Calculated properties

1. ScNbRuRh (F-43m), neutral Sc-on-Ru antisite, 32-atom cell, from the pure elements: HSE06 hybrid DFT (remark: doubtful: it includes the strain energy of another functional's geometry) E_form 2.2 eV